Calculated properties

Compound  System  Theory  Remark  Result
a-Ga2O3  one Kr atom, most favorable site in one cell, center to nearest glass atom 1.38 Å before insertion, shortest contact after insertion 2.78 Å for Kr–O, no thermal motion  r2SCAN+rVV10  a learned potential made the glass; bonds of the glass change  harmonic wavenumber of the guest with the glass held still (highest mode) 160 cm-1; harmonic wavenumber of the guest with the glass held still (2nd highest mode) 90 cm-1; harmonic wavenumber of the guest with the glass held still (3rd highest mode) 70 cm-1
a-CaMgSi2O6  one triplet O2 molecule, at one cell's bottleneck, in a ring of 2 Ca, 1 Mg, 4 Si and 7 O atoms, centred 2.2 Å from the nearest atom of the undisturbed glass, closest contact O to O 2.40 Å, at the transition state  r2SCAN+rVV10  a learned potential made the glass; bonds of the glass change; the search can miss sites where the gas takes an electron or reacts  harmonic wavenumber of the guest with the glass held still (highest mode) 1530 cm-1; harmonic wavenumber of the guest with the glass held still (2nd highest mode) 280 cm-1; harmonic wavenumber of the guest with the glass held still (3rd highest mode) 250 cm-1; harmonic wavenumber of the guest with the glass held still (4th highest mode) 210 cm-1; harmonic wavenumber of the guest with the glass held still (5th highest mode) 170 cm-1
a-Al3O3N  one Ne atom, at one cell's bottleneck, in a ring of 5 Al, 1 N and 4 O atoms, centred 1.61 Å from the nearest atom of the undisturbed glass, closest contact Ne to O 2.12 Å, at the transition state  r2SCAN+rVV10  a learned potential made the glass  harmonic wavenumber of the guest with the glass held still (highest mode) 490 cm-1; harmonic wavenumber of the guest with the glass held still (2nd highest mode) 280 cm-1
amorphous ZrSiO4  one H2 molecule, at one cell's bottleneck, in a ring of 2 Zr, 3 Si and 5 O atoms, centred 1.96 Å from the nearest atom of the undisturbed glass, closest contact H to O 2.12 Å, at the transition state  r2SCAN+rVV10  a learned potential made the glass  harmonic wavenumber of the guest with the glass held still (highest mode) 4300 cm-1; harmonic wavenumber of the guest with the glass held still (2nd highest mode) 960 cm-1; harmonic wavenumber of the guest with the glass held still (3rd highest mode) 760 cm-1; harmonic wavenumber of the guest with the glass held still (4th highest mode) 670 cm-1; harmonic wavenumber of the guest with the glass held still (5th highest mode) 580 cm-1
a-GeSe2  one CO molecule, TS geometry at one supercell's bottleneck, centred 2.15 Å from the nearest atom of the empty host, with a closest C–Se contact of 3.03 Å  r2SCAN+rVV10  a learned potential made the glass  harmonic wavenumber of the guest with the glass held still (highest mode) 2130 cm-1; harmonic wavenumber of the guest with the glass held still (2nd highest mode) 180 cm-1; harmonic wavenumber of the guest with the glass held still (3rd highest mode) 180 cm-1; harmonic wavenumber of the guest with the glass held still (4th highest mode) 90 cm-1; harmonic wavenumber of the guest with the glass held still (5th highest mode) 80 cm-1
amorphous GeS2  one HCl molecule, at one cell's bottleneck, centred 2.56 Å from the nearest atom of the undisturbed glass, closest contact H to S 1.97 Å, at the transition state  r2SCAN+rVV10  a learned potential made the glass; for the intact gas, which may also react with the glass  harmonic wavenumber of the guest with the glass held still (highest mode) 2280 cm-1; harmonic wavenumber of the guest with the glass held still (2nd highest mode) 530 cm-1; harmonic wavenumber of the guest with the glass held still (3rd highest mode) 460 cm-1; harmonic wavenumber of the guest with the glass held still (4th highest mode) 190 cm-1; harmonic wavenumber of the guest with the glass held still (5th highest mode) 160 cm-1